First-principles data

| formula | space group | case | method | result |
|---|---|---|---|---|
| Ba1 Ga1 Pd1 Zn2 | Imm2, No. 44 | at p = 2 GPa | BEEF-vdW | density of states within about 0.2 eV of the Fermi level 0.532 states/eV per atom |
| Cu1 P1 Sr1 | P6$_3$/mmc, No. 194 | - | r2SCAN meta-GGA | density of states within about 0.2 eV of the Fermi level 0.067 states/eV per atom |
| Au1 Ba1 In3 | I4mm, No. 107 | biaxially strained by -2% in the (110) plane | PBEsol+D3(BJ) | density of states within about 0.2 eV of the Fermi level 0.411 states/eV per atom |
| L12 PtCu$_3$ | - | biaxially strained by -1.2% in the (001) plane | r2SCAN-L | density of states within about 0.2 eV of the Fermi level 0.448 states/eV per atom; energy relative to the unstrained cell 2.802 meV/atom; mean in-plane stress, positive in tension -2.165 GPa |
| C5 Si2 Ta2 V1 | P3m1, No. 156 | - | r2SCAN+SOC | density of states within about 0.2 eV of the Fermi level 0.383 states/eV per atom |
| C1 Hf1 In1 V1 | P$\bar{3}$m1, No. 164 | - | r2SCAN meta-GGA | density of states within about 0.2 eV of the Fermi level 0.534 states/eV per atom |
| Ni3Sn | P63/mmc | -0.8% biaxial strain in the (10-10) plane | HSE06 hybrid DFT | density of states within about 0.2 eV of the Fermi level 0.319 states/eV per atom; energy relative to the unstrained cell 1.656 meV/atom; mean in-plane stress, positive in tension -2.679 GPa |
| PtTiTe3S | P3m1 | on the lattice of PtPdTe3S | HSE06+D3(BJ) | density of states within about 0.2 eV of the Fermi level 0.389 states/eV per atom; spin polarisation near the Fermi level 74.60 %; largest spin moment on one atom 0.355 μB |